formula & space group & theory & remark & energy per atom referenced to the I$\bar{4}$ atomic arrangement [meV/atom] \\
\hline
Cu2AlBS4 & Aem2 & revTPSS & doubtful: it includes the strain energy of another functional's geometry & 43.71 \\